Simulation summary

## non-polar orthorhombic (Pbcn) HfO2 with Al on 6.25% of the cation sites and Nb on 6.25% of the cation sites, clamped to the polar phase's (001) plane at 0% biaxial strain, in its own lowest orientation, one quasi-random Hf28Al2Nb2O64 cell
r2SCAN+rVV10 results
remark: not checked against measurements
shortest edge of the pseudocubic cell: 4.979 Å
middle edge of the pseudocubic cell: 5.235 Å
longest edge of the pseudocubic cell: 5.569 Å

## m-ZrO₂ (space group P21/c) with Al substituting 12.5% of the cations, 3.12% of the O sites vacant for charge compensation and the dopants clustered on adjacent sites, relaxed lattice, Zr₂₈Al₄O₆₂ simulation cell
r2SCAN+rVV10 results
remark: not checked against measurements
shortest edge of the pseudocubic cell: 5.108 Å
middle edge of the pseudocubic cell: 5.144 Å
longest edge of the pseudocubic cell: 5.289 Å

## t-phase HfO₂ (space group P42/nmc) with 3.12 cation% Si and 3.12 cation% Ce, cell and ions relaxed to zero stress, single Hf₃₀SiCeO₆₄ SQS cell
DFT-HSE06 results
remark: not checked against measurements; the tetragonal cell is distorted, and is tetragonal only on average
shortest edge of the pseudocubic cell: 5.066 Å
middle edge of the pseudocubic cell: 5.089 Å
longest edge of the pseudocubic cell: 5.215 Å

## tetragonal (P42/nmc) ZrO2 with Sc on 12.5% of the cation sites and compensating vacancies on 3.12% of the O sites, clamped to the polar phase's (001) plane at 0% biaxial strain, in its own lowest orientation, one quasi-random Zr28Sc4O62 cell
DFT-PBEsol results
remark: not checked against measurements
shortest edge of the pseudocubic cell: 5.053 Å
middle edge of the pseudocubic cell: 5.066 Å
longest edge of the pseudocubic cell: 5.218 Å

## antipolar Pbca-Hf₀.₅Zr₀.₅O₂ with 6.25% of the host cations replaced by strontium and 3.12% of the oxygen sites left vacant to compensate, epitaxially strained to the (001) plane of the polar phase at -2% biaxial strain, in its own lowest-energy orientation, single Hf₁₅Zr₁₅Sr₂O₆₂ SQS
DFT (LDA) results
remark: not checked against measurements
shortest edge of the pseudocubic cell: 4.902 Å
middle edge of the pseudocubic cell: 5.115 Å
longest edge of the pseudocubic cell: 5.231 Å

## antipolar orthorhombic (Pbca) HfO2 with La on 6.25% of the cation sites and compensating vacancies on 1.56% of the O sites, clamped to the polar phase's (001) plane at -2% biaxial strain, in its own lowest orientation, one quasi-random Hf30La2O63 cell
DFT (LDA) results
remark: not checked against measurements
shortest edge of the pseudocubic cell: 4.903 Å
middle edge of the pseudocubic cell: 5.107 Å
longest edge of the pseudocubic cell: 5.215 Å

## tetragonal HfO₂ (P42/nmc) whose cation sites are 6.25% Al and 6.25% Gd and whose O sites are 3.12% vacant for charge compensation, cell and ions relaxed to zero stress, single Hf₂₈Al₂Gd₂O₆₂ SQS cell
DFT-HSE06 results
remark: not checked against measurements; the tetragonal cell is distorted, and is tetragonal only on average
shortest edge of the pseudocubic cell: 5.094 Å
middle edge of the pseudocubic cell: 5.097 Å
longest edge of the pseudocubic cell: 5.155 Å

## antipolar Pbca-Hf₀.₅Zr₀.₅O₂ with 3.12% of the host cations replaced by strontium and 1.56% of the oxygen sites left vacant to compensate, epitaxially strained to the (001) plane of the polar phase at -1% biaxial strain, in its own lowest-energy orientation, single Zr₁₆Hf₁₅SrO₆₃ SQS
DFT-r2SCAN results
remark: not checked against measurements
shortest edge of the pseudocubic cell: 5.007 Å
middle edge of the pseudocubic cell: 5.133 Å
longest edge of the pseudocubic cell: 5.225 Å